cubic ZrPtSi (space group F-43m, no. 216), Sb(Si) defect, 1/8 substitution by GGA-PBEsol → lattice constant a 6.106 Å, mean distance from the doped site to its 4 nearest neighbours 2.714 Å, change in volume per atom 1.875 %
fcc Rh by GGA-PBEsol → lattice constant a 3.779 Å, density 12.66 g/cm³, mean distance to the nearest neighbour 2.672 Å, shortest distance between two atoms 2.672 Å; vs lab value: a = 3.797 Å (fcc, 293 K), density 12.4 g/cm³ (fcc, 298 K)
orthorhombic Zr3HfO8 (space group Amm2, no. 38) by GGA-PBE → lattice constant a 3.615 Å, lattice constant b 7.226 Å, lattice constant c 10.54 Å
2H-MoTe2 (space group P63/mmc, no. 194) by rev-vdW-DF2 → lattice constant a 3.534 Å, lattice constant c 14.06 Å, density 7.666 g/cm³, mean distance to the nearest neighbour 2.731 Å, mean spacing of the layers 7.032 Å; vs lab value: a = 3.519, c = 13.964 Å (2H, slightly Te-deficient, MoTe2-x with x 0.01 to 0.1), density 7780 kg/m³
triclinic Mo2S3Se (space group P-1, no. 2), Fe(Mo) defect (next to 4 S and 2 Se), 1/8 substitution by PBE+D3(BJ) → lattice constant a 3.175 Å, lattice constant b 5.504 Å, lattice constant c 12.59 Å, mean distance from the doped site to its 6 nearest neighbours 2.362 Å, change in volume per atom -0.673 %
antiperovskite Sr3SnO by GGA-PBEsol → lattice constant a 5.092 Å; vs lab value: a = 5.12 Å (perovskite type, X-ray diffraction)
trigonal Pt3S2Se4 (space group P-3m1, no. 164), Al(Pt) defect (next to 6 Se), 1/12 substitution by PBE+D3(BJ) → lattice constant a 3.690 Å, lattice constant c 14.47 Å, mean distance from the doped site to its 6 nearest neighbours 2.530 Å, change in volume per atom 0.545 %
GaAlSb2 (space group Cm) by GGA-PBE → lattice constant a 6.290 Å, lattice constant b 5.584 Å, lattice constant c 6.271 Å, density 5.909 g/cm³, mean distance to the nearest neighbour 2.835 Å, β of the conventional cell 119.7 °
tetragonal TiWRh2 (space group P4/mmm, no. 123), Mo(W) defect, 12.5% Mo substitution by r2SCAN meta-GGA → lattice constant a 2.801 Å, lattice constant c 7.489 Å, mean distance from the doped site to its 12 nearest neighbours 2.760 Å, change in volume per atom -0.148 %
Al2O3 (space group R-3), Ge substituting for Al (site 2 of 3), 6.25% Ge by GGA-PBE → lattice constant a 4.871 Å, lattice constant c 13.87 Å, mean distance from the doped site to its 6 nearest neighbours 2.072 Å, change in volume per atom 3.205 %
gray antimony (Sb), As(Sb) defect, 1.85% As substitution by DFT-LDA → lattice constant a 4.299 Å, lattice constant c 10.91 Å, mean distance from the doped site to its 6 nearest neighbours 3.008 Å, change in volume per atom -0.906 %
orthorhombic Fe (space group Cmcm, no. 63) by GGA-PBEsol (remark: doubtful) → lattice constant a 2.429 Å, lattice constant b 4.205 Å, lattice constant c 3.836 Å, density 9.470 g/cm³, mean distance to the nearest neighbour 2.375 Å, mean distance from Fe to its 12 nearest neighbours 2.402 Å; vs lab value: Fe (α, bcc, Im-3m): density 7.87 g/cm³ (298 K)